Computed values

According to r²SCAN, C substituting for Si at the coincidence interface of Pnma NiSi(010) with Ta-terminated WC-type TaN(0001) (A = 1.42 nm² per solute, coincidence lattice of 5:19 surface meshes, azimuthal rotation 7.4°, TaN strained by 3.5% and -3%) (remark: not checked against measurements; an idealized interface, with no sites tried inside the TaN; the host has moments that may be an artifact; the conductor would break within itself first) has an E<sub>seg</sub> at the TaN fracture surface vs. a bulk NiSi substitutional site (negative = bound) of -3.35 eV.